First-principles data

1. rhombohedral Cd2STe [R3m, No. 160]: PET-OMat-S (machine-learned potential) atomic volume 31 A^3/atom
2. orthorhombic Ga3Sc2 [Immm, No. 71], +0.5% biaxial strain in the (100) plane: PET-OMAD-S (machine-learned potential) atomic volume 18 A^3/atom
3. tetragonal RuPrBa2O6 [P4/mmm, No. 123], +3% uniaxial strain along [100]: MACE-MPA-0 (machine-learned potential) atomic volume 17 A^3/atom
4. Ag2TaNbO6 [R3]: HSE06 atomic volume 12 A^3/atom
5. Ti2Ir [Fd-3m], +2.4% biaxial strain in the (111) plane: PBEsol atomic volume 16 A^3/atom
6. tetragonal Pd7W [I4/mmm, No. 139]: r2SCAN atomic volume 15 A^3/atom
7. Co3Ni4 [I4/mmm]: PBEsol atomic volume 10 A^3/atom
8. TlCuBrI [P3m1]: WC atomic volume 35 A^3/atom
9. trigonal MnBa3Sb2O6 [P-3m1, No. 164], at 3 GPa: r2SCAN atomic volume 17 A^3/atom
10. trigonal SnMg2S4 [P-3m1, No. 164]: LDA atomic volume 21 A^3/atom
11. Sr2HfTiO6 [I4/m]: HSE06 atomic volume 13 A^3/atom
12. orthorhombic Al2NiCo [Pmma, No. 51], +1% biaxial strain in the (010) plane: r2SCAN atomic volume 12 A^3/atom
13. rhombohedral NbZrRuN2 [R3m, No. 160], -1% uniaxial strain along [0001]: r2SCAN atomic volume 12 A^3/atom
14. orthorhombic GaNiTa [Cmcm, No. 63]: r2SCAN atomic volume 14 A^3/atom
15. orthorhombic Au4PdY [Cmcm, No. 63]: HISS atomic volume 19 A^3/atom
16. orthorhombic Zn3MgCa3 [Imm2, No. 44]: HSE06 atomic volume 27 A^3/atom